Simulation summary

At the HSE06 hybrid DFT level, copper on the gallium site near the interface of a-Al2O3 on a-InGaZnO4 (d = 0.5 Å from interface 2 into a-InGaZnO4, local coordination 5 × O) (remark: one site in one model; one charge is only metastable; the glass itself may hold the carrier; includes rebonding) shows a vertical transition level relative to the a-InGaZnO4 valence band maximum, q = -2 → -1 of 0.98 eV, an ionic relaxation energy in charge state -1 after a vertical transition from charge state -2 of 2.18 eV and a mass-weighted displacement ΔQ between charge states -1 and -2 of 13.4 amu^½ Å.